Calculated properties

Task: estimate the GW (G0W0@PBE) result for CdZnS2 [P-4m2] (-4.5% uniaxial strain along [100], other dimensions held).
Answer: calculated lowest direct bandgap 2.196 eV

Q: What does GLLB-SC give for SnF2 [P41212, no. 92] (-1.6% uniaxial strain along [100])?
A: The calculated lowest direct bandgap is 5.990 eV.

Q: What does r²SCAN+D3(BJ) give for rock salt KI (at 3 GPa)?
A: The calculated lowest direct bandgap is 5.135 eV.
In the lab, KI (rocksalt, Fm-3m) at ambient pressure shows a band gap of 6.0 eV.

Task: estimate the HSE result for a two-dimensional crystal of GeBi2STe3.
Answer: calculated lowest direct bandgap 0.764 eV

Task: estimate the GGA-PBEsol result for BiSbSe3 [R3m, no. 160] (remark: doubtful: the gap is so narrow that the bands may be crossed or inverted).
Answer: calculated lowest direct bandgap 0.185 eV

Q: What does HSE give for InAlAsSb [P3m1] (on the lattice of InAlPSb)?
A: The calculated lowest direct bandgap is 0.893 eV.

Q: What does GLLB-SC give for MoSeTe [P-6m2, no. 187] (-1.2% biaxial strain in the (0001) plane)?
A: The calculated lowest direct bandgap is 0.858 eV.

Task: estimate the PBE+D3(BJ) result for 18R-ZnS.
Answer: calculated lowest direct bandgap 2.028 eV
In experiments on ZnS (cubic, F-43m), the band gap is 3.8 eV (single crystal).

Q: What does HSE give for SiGe [P3m1] (+2% uniaxial strain along [0001])?
A: The calculated lowest direct bandgap is 1.562 eV.

Task: estimate the HSE03 result for CsNC [Amm2, no. 38] (on the lattice of CsNO).
Answer: calculated lowest direct bandgap 6.072 eV

Task: estimate the HSE06@PBE result for In2Au2O3Se3 [C2, no. 5].
Answer: calculated lowest direct bandgap 1.157 eV

Q: What does HSE06@PBE give for LiH [Fm-3m, no. 225]?
A: The calculated lowest direct bandgap is 3.973 eV.